{"formula": "ordered In0.5Al0.5P", "sg": "P-4m2, tetragonal", "case": "Mo incorporated on the In sublattice", "xc": "r²SCAN with HSE06 band edges", "remark": "such peaks were too low in GaN", "emission maximum assuming radiative hole capture by a center of charge 0 [eV]": 1.03}
{"formula": "clean In-adatom InN(000-1)-(2×2) surface", "case": "reaction AlCl3(g) → AlCl2* + Cl* (dissociative adsorption; AlCl2 goes to the N rest atom and Cl to the In adatom) at an adatom and the nearest rest atom (bare In and bare N), 1.30 nm² cell", "xc": "transition-state theory on rev-vdW-DF2//r²SCAN+rVV10", "remark": "r2SCAN+rVV10 missed its lab check on barriers; the saddle may be that of another motion", "log10 of the rate constant in s⁻¹ from the adsorbed state at 400 °C": 8.1, "log10 of the rate constant in s⁻¹ from the adsorbed state at 550 °C": 9.1, "log10 of the rate constant in s⁻¹ from the adsorbed state at 700 °C": 9.8}
{"formula": "α-cristobalite SiO2(101) with 4.9 single silanols per nm²", "case": "C atom (in C3H9O4Si; bonded to 3 H and C) of the adsorbed product of the step O-SiHMe(OEt)* + O3 → O-SiMe(OEt)(OOOH)* (earlier: SiHMe(OEt)2 binds at O-H and loses OEt as EtOH), coverage 0.61 per nm²", "xc": "r²SCAN ΔSCF on r²SCAN+rVV10 geometries", "remark": "its lab check passed, but had no case like this; the product may have lower forms", "C 1s binding energy (referenced to the vacuum level of the adsorbate-free surface, calibrated to one measured line) [eV]": 290.53}
{"formula": "aqueous cleavage of the Si-N bond of SiCl(OH)2-NHSiH3 (a cluster model of nitride with leftover Cl) by two HF", "case": "3 further explicit waters, etchant at 1 mol/L, its parts already together, associative path", "xc": "ωB97M-V/SMD//B3LYP-D4", "remark": "this method missed its lab check", "electronic energy of the post-reaction complex with respect to the separated reactants [kJ mol⁻¹]": -148.4}